Simulation summary

| crystal | symmetry | case | method | result |
|---|---|---|---|---|
| MgZrZn2 | Amm2 | - | HSEsol | average DOS within approximately ±0.2 eV of the Fermi level 0.389 states/eV per atom; mean Fermi velocity ⟨v$_{F}$⟩ 4.835 10⁵ m/s |
| Heusler Pd$_{2}$InMg | - | - | BEEF-vdW | average DOS within approximately ±0.2 eV of the Fermi level 0.373 states/eV per atom; mean Fermi velocity ⟨v$_{F}$⟩ 9.743 10⁵ m/s; Drude plasma energy ħω_p averaged over directions 7.808 eV; bulk resistivity × MFP, directional mean 8.370 10⁻¹⁶ Ω m² |
| Ga$_{4}$NP$_{2}$Sb | P3m1, #156 | - | DFT (LDA) | average DOS within approximately ±0.2 eV of the Fermi level 0.121 states/eV per atom |
| CaRh$_{3}$InGe | P-6m2, #187 | - | DFT (LDA) | average DOS within approximately ±0.2 eV of the Fermi level 0.579 states/eV per atom |
| WP$_{4}$ | C2/m, #12 | - | HISS | average DOS within approximately ±0.2 eV of the Fermi level 0.204 states/eV per atom |
| Zr$_{2}$Au$_{3}$ | P4/nmm, #129 | - | DFT (LDA) | average DOS within approximately ±0.2 eV of the Fermi level 0.490 states/eV per atom |
| Ru$_{2}$CoCu | R-3m, #166 | - | TM | average DOS within approximately ±0.2 eV of the Fermi level 1.184 states/eV per atom; mean Fermi velocity ⟨v$_{F}$⟩ 3.533 10⁵ m/s; degree of spin polarisation around E$_{F}$ -2.89 %; largest single-site spin moment (m$_{max}$) 1.379 Bohr magnetons |
| Zr$_{2}$PtSi$_{2}$ | P4/mbm, #127 | - | WC | average DOS within approximately ±0.2 eV of the Fermi level 0.482 states/eV per atom |
| PtAgCu$_{3}$ | R3m, #160 | cell parameters taken from NiAgCu$_{3}$ | vdW-DF-C09 | average DOS within approximately ±0.2 eV of the Fermi level 0.305 states/eV per atom |
| Hf4Pd | I4/mmm | on the lattice of Ti4Pd | DFT (PBEsol) | average DOS within approximately ±0.2 eV of the Fermi level 0.790 states/eV per atom |
| Cu$_{3}$Ni | I4/mmm, #139 | cell parameters taken from Cu$_{3}$Al | WC | average DOS within approximately ±0.2 eV of the Fermi level 0.531 states/eV per atom; mean Fermi velocity ⟨v$_{F}$⟩ 4.857 10⁵ m/s; largest single-site spin moment (m$_{max}$) 0.000 Bohr magnetons |
| Ni$_{3}$S | Cmcm, #63 | +1.5% isotropic strain within the (001) plane | OFR2 | average DOS within approximately ±0.2 eV of the Fermi level 0.965 states/eV per atom |
| TaCuSe2 | P63mc | - | DFT (PBEsol) | average DOS within approximately ±0.2 eV of the Fermi level 0.060 states/eV per atom |
| Au$_{3}$AgCu$_{2}$ | P4/mmm, #123 | cell parameters taken from Pd$_{3}$AgCu$_{2}$ | DFT (LDA) | average DOS within approximately ±0.2 eV of the Fermi level 0.252 states/eV per atom |
| BaIr$_{2}$Ru | R3m, #160 | cell parameters taken from BaIr$_{2}$Ni | DFT (PBEsol) | average DOS within approximately ±0.2 eV of the Fermi level 1.203 states/eV per atom; mean Fermi velocity ⟨v$_{F}$⟩ 2.559 10⁵ m/s |
| HfIr$_{2}$In | Fm-3m, #225 | - | r2SCAN+rVV10 | average DOS within approximately ±0.2 eV of the Fermi level 0.910 states/eV per atom; mean Fermi velocity ⟨v$_{F}$⟩ 3.312 10⁵ m/s |
| TaWSi$_{2}$As$_{2}$ | P4mm, #99 | - | r2SCAN+SOC | average DOS within approximately ±0.2 eV of the Fermi level 0.263 states/eV per atom |
| TaRhNi$_{4}$ | F-43m, #216 | (001) biaxial strain, ε$_{∥}$ = +1.5%, ε$_{⊥}$ = 0 | DFT (r2SCAN) | average DOS within approximately ±0.2 eV of the Fermi level 1.073 states/eV per atom; ⟨σ$_{∥}$⟩ (tension positive) 8.236 GPa |
| Ni6BSi2 | P-62m | - | BLYP | average DOS within approximately ±0.2 eV of the Fermi level 0.452 states/eV per atom |
| SrAgLaIn | P4mm, #99 | - | LAK | average DOS within approximately ±0.2 eV of the Fermi level 0.730 states/eV per atom |
| Cr2MoVN4 | P3m1 | +2.4% biaxial strain in the (0001) plane | TM | average DOS within approximately ±0.2 eV of the Fermi level 0.566 states/eV per atom; E$_{strain}$ 20.40 meV/atom; ⟨σ$_{∥}$⟩ (tension positive) 15.32 GPa |
| Ga$_{2}$Al$_{2}$PN$_{3}$ | R3m, #160 | - | DFT (r2SCAN) | average DOS within approximately ±0.2 eV of the Fermi level 0.074 states/eV per atom |
| Ir2RhAl3 | Cmmm | - | hybrid DFT (HSE06) | average DOS within approximately ±0.2 eV of the Fermi level 0.144 states/eV per atom |
| Ti$_{3}$Pt$_{2}$Al | P4/mmm, #123 | - | DFT (LDA) | average DOS within approximately ±0.2 eV of the Fermi level 1.035 states/eV per atom |
| TaTiSi4 | Cm | - | rev-vdW-DF2 | average DOS within approximately ±0.2 eV of the Fermi level 0.436 states/eV per atom |
| VSb2 | I4/mcm | -2% biaxial strain in the (110) plane | DFT (r2SCAN) | average DOS within approximately ±0.2 eV of the Fermi level 0.680 states/eV per atom; E$_{strain}$ 12.18 meV/atom; ⟨σ$_{∥}$⟩ (tension positive) -5.125 GPa |
| Ti$_{2}$P$_{2}$TeSe | Imm2, #44 | - | DFT (r2SCAN) | average DOS within approximately ±0.2 eV of the Fermi level 0.088 states/eV per atom |
| NbWSe$_{3}$Te | P3m1, #156 | - | optB88-vdW | average DOS within approximately ±0.2 eV of the Fermi level 0.616 states/eV per atom |
| InAu2Sb | Pm | -0.75% uniaxial strain along [010] | DFT (r2SCAN) | average DOS within approximately ±0.2 eV of the Fermi level 0.383 states/eV per atom; mean Fermi velocity ⟨v$_{F}$⟩ 9.423 10⁵ m/s; E$_{strain}$ 0.174 meV/atom; σ (uniaxial, tension positive) -0.322 GPa |
| Zr$_{2}$AgGa | P4/mmm, #123 | - | OFR2 | average DOS within approximately ±0.2 eV of the Fermi level 0.864 states/eV per atom; mean Fermi velocity ⟨v$_{F}$⟩ 3.805 10⁵ m/s |
| ZrGaAl$_{2}$ | I4/mmm, #139 | - | optB88-vdW | average DOS within approximately ±0.2 eV of the Fermi level 0.316 states/eV per atom; mean Fermi velocity ⟨v$_{F}$⟩ 6.661 10⁵ m/s |
| CaNiGe | P4/nmm, #129 | - | WC | average DOS within approximately ±0.2 eV of the Fermi level 0.721 states/eV per atom |